Computed values

Task: estimate the BEEF-vdW result for Ge substituting for Sn in Au3In3Sn (space group R-3) (1 in 4).
Answer: density of states within about 0.4 eV of the Fermi level 0.387 states/eV per atom

Task: estimate the r2SCAN+rVV10 result for Sn substituting for In in Pd2InO4 (space group C2/c) (1 in 4).
Answer: density of states within about 0.4 eV of the Fermi level 0.187 states/eV per atom

Q: What does HISS give for Cr5MnSi2 (space group P-4m2)?
A: The density of states within about 0.4 eV of the Fermi level is 0.430 states/eV per atom.

Task: estimate the r2SCAN+SOC result for MnFe4Pt4Ni (space group P4mm, #99) (remark: not the ground state).
Answer: density of states within about 0.4 eV of the Fermi level 0.630 states/eV per atom, largest spin moment on one atom 3.851 μB and largest orbital moment on one atom, in size 0.061 μB

Q: What does r2SCAN-L give for the point defect Os_Ru in Ba2MgRuO6 (space group Fm-3m, #225) (1 out of 4) (remark: not the ground state)?
A: The density of states within about 0.4 eV of the Fermi level is 0.358 states/eV per atom, the spin polarisation near the Fermi level is 66.45 %, the net spin moment of the cell is 7.985 μB and the largest spin moment on one atom is 1.561 μB.

Task: estimate the GGA-PBEsol result for the neutral point defect V_Ca in CaHg2 (space group P6/mmm, #191) (cell size N_atoms = 36).
Answer: density of states within about 0.4 eV of the Fermi level 0.496 states/eV per atom

Task: estimate the HSE06 hybrid DFT result for Sc substituting for Hf (site 2 of 2) in Hf2AsP (space group R3m) (1 in 26).
Answer: density of states within about 0.4 eV of the Fermi level 0.158 states/eV per atom

Task: estimate the GGA-PBEsol result for a neutral Nb vacancy in Zr3NbCu2 (space group P4/mmm) (24-atom cell).
Answer: density of states within about 0.4 eV of the Fermi level 1.161 states/eV per atom

Q: What does r2SCAN+SOC give for the point defect Sb_Si in monoclinic Pt3Si (1 out of 8)?
A: The density of states within about 0.4 eV of the Fermi level is 0.307 states/eV per atom.

Task: estimate the rev-vdW-DF2 result for Nb9TeSe5 (space group Fmm2, #42) (remark: doubtful: the average over energy may be far from the value at the Fermi level itself, and can even change the other way).
Answer: density of states within about 0.4 eV of the Fermi level 0.543 states/eV per atom

Task: estimate the v2-sregTM result for Pb substituting for Al in Ac2VAlO6 (space group Fm-3m) (1 in 4).
Answer: density of states within about 0.4 eV of the Fermi level 0.320 states/eV per atom, spin polarisation near the Fermi level 98.91 %, net spin moment of the cell 8.985 μB and largest spin moment on one atom 2.124 μB

Q: What does HSE06 hybrid DFT give for YAsTe (space group P4/nmm, #129)?
A: The density of states within about 0.4 eV of the Fermi level is 0.263 states/eV per atom.

Task: estimate the HSE12s result for BaTi4S8 (space group R-3m).
Answer: density of states within about 0.4 eV of the Fermi level 0.392 states/eV per atom, shear modulus (Hill average) 28.55 GPa, Young's modulus (Hill average) 71.08 GPa, elastic constant C11 124.7 GPa, elastic constant C12 26.45 GPa and elastic constant C13 18.26 GPa

Task: estimate the HISS result for a neutral Se vacancy in Rb2Sc2Bi2Se (space group I4/mmm) (35-atom cell).
Answer: density of states within about 0.4 eV of the Fermi level 0.174 states/eV per atom

Q: What does r2SCAN meta-GGA give for the point defect Au_Mn in MnN (space group I4/mmm, #139) (1 out of 16)?
A: The density of states within about 0.4 eV of the Fermi level is 0.316 states/eV per atom, the spin polarisation near the Fermi level is 9.80 %, the net spin moment of the cell is 4.793 μB and the largest spin moment on one atom is 3.527 μB.

Q: What does GGA-PBEsol give for Ta substituting for V in HfTiV2Ge2 (space group I4mm) (1 in 10)?
A: The density of states within about 0.4 eV of the Fermi level is 0.592 states/eV per atom.

Q: What does HISS give for Ga substituting for In in Nb3In (space group Pm-3n) (1 in 8)?
A: The density of states within about 0.4 eV of the Fermi level is 0.970 states/eV per atom.

Q: What does WC give for D024 TiPt3?
A: The density of states within about 0.4 eV of the Fermi level is 0.546 states/eV per atom.

Task: estimate the GGA-PBEsol result for the point defect Al_Ga in Fe6GaSi (space group P4/mmm, #123) (1 out of 4).
Answer: density of states within about 0.4 eV of the Fermi level 0.961 states/eV per atom, spin polarisation near the Fermi level -2.32 %, net spin moment of the cell 42.52 μB and largest spin moment on one atom 2.528 μB

Q: What does r2SCAN+SOC give for the point defect In_Zn (6-fold site) in Ca3PtZn8 (space group R-3m, #166) (1 out of 32)?
A: The density of states within about 0.4 eV of the Fermi level is 0.390 states/eV per atom.

Task: estimate the OFR2 result for Al substituting for Pt in PtCoO2 (space group R-3m) (1 in 7) (remark: doubtful).
Answer: density of states within about 0.4 eV of the Fermi level 0.259 states/eV per atom

Q: What does optB88-vdW give for Ca3Zn5Ru2O12 (space group R32, #155) (remark: doubtful)?
A: The density of states within about 0.4 eV of the Fermi level is 0.325 states/eV per atom.

Task: estimate the TASK result for the neutral point defect V_P in ZrIr5P (space group P4/mmm, #123) (cell size N_atoms = 28).
Answer: density of states within about 0.4 eV of the Fermi level 0.724 states/eV per atom

Task: estimate the r2SCAN+rVV10 result for Mo substituting for Nb in 2H-NbSe2 (space group P63/mmc) (1 in 8).
Answer: density of states within about 0.4 eV of the Fermi level 0.633 states/eV per atom